{"compound": "α-cristobalite SiO₂(101) slab with single (Q3) silanols at a coverage of 4.9 nm⁻²", "system": "C atom (in a molecule with no bond to the surface; bonded to 3 H and C; one of 8 alike) of intact adsorbed Hf(NEt2)4, adsorbed at a surface density of 0.61 × 10¹⁴ per cm²", "method": "r²SCAN ΔSCF on r²SCAN+rVV10 geometries", "remark": "not checked against measurements; at best metastable, as a reacted form is lower", "core-level C 1s binding-energy shift (relative to C bonded to 3 H and C in gaseous Hf(NEt2)4) [eV]": 0.24}
{"compound": "OH-terminated m-ZrO₂(1̄11) (4.5 bridging OH nm⁻²)", "system": "C atom (in C6H18N3O3Zr; bonded to 2 H, N and O) of the adsorbed product of the step O-Zr(NMe2)3* + O3 → O-Zr(NMe2)2(NMeCH2-OOOH)* (earlier: Zr(NMe2)4 binds at O-H and loses NMe2 as HNMe2), adsorbed at a surface density of 0.75 × 10¹⁴ per cm²", "method": "PBEsol ΔSCF on r²SCAN+rVV10 geometries", "remark": "not checked against measurements; the product may have lower forms", "core-level C 1s binding-energy shift (relative to C bonded to 3 H and N in gaseous Zr(NMe2)4, a mean over 8 such atoms) [eV]": 0.81}
{"compound": "HfO₂ (amorphous, 6.7 surface F per nm²)", "system": "C atom (bonded to 3 H and C) of intact adsorbed EtOH, adsorbed at a surface density of 0.84 × 10¹⁴ per cm²", "method": "HSE06 ΔSCF on r²SCAN+rVV10 geometries", "remark": "not checked against measurements; one small patch, and a learned potential made the glass; the surface is metastable, as it has a lower form; a bond of the surface opens", "core-level C 1s binding-energy shift (relative to C bonded to 3 H and C in gaseous EtOH) [eV]": 0.13}
{"compound": "β-Si₃N₄(0001) termination carrying 6.0 NH₂ + 6.0 NH per nm²", "system": "C atom (in a molecule with no bond to the surface; bonded to 3 H and N; one of 10 alike) of intact adsorbed Ta(NMe2)5, adsorbed at a surface density of 0.67 × 10¹⁴ per cm²", "method": "HSE06 ΔSCF on r²SCAN+rVV10 geometries", "remark": "not checked against measurements", "core-level C 1s binding-energy shift (relative to C bonded to 3 H and N in gaseous Ta(NMe2)5) [eV]": -0.72}
{"compound": "H/Ru(0001) (1 ML, fcc hollow)", "system": "C atom (bonded to 3 H, and to Ru of the surface) of intact adsorbed CH3, adsorbed at a surface density of 0.99 × 10¹⁴ per cm²", "method": "r²SCAN ΔSCF on r²SCAN+rVV10 geometries", "remark": "not checked against measurements; at best metastable, as a reacted form is lower", "core-level C 1s binding-energy shift (relative to C bonded to 4 H in gaseous CH4, after adding the adsorbate-free surface's work function) [eV]": -3.15, "initial-state part of the C 1s shift (relative to C bonded to 4 H in gaseous CH4, after adding the adsorbate-free surface's work function) [eV]": 0.99, "final-state (screening) part of the C 1s shift (relative to C bonded to 4 H in gaseous CH4, after adding the adsorbate-free surface's work function) [eV]": -4.14}
{"compound": "amorphous Al2O3 with 7.2 OH per nm²", "system": "C atom (bonded to 2 H and 2 C; C-C 1.53 to 1.54 Å) of intact adsorbed BuPO3H2, coverage 0.45 per nm²", "method": "HSE06 ΔSCF on r²SCAN+rVV10 geometries", "remark": "not checked against measurements; one small patch, and a learned potential made the glass; the surface is metastable, as it has a lower form", "core-level C 1s binding-energy shift (relative to C bonded to 2 H and 2 C in gaseous BuPO3H2, 1.52 and 1.53 Å from its heavy neighbours) [eV]": -0.21}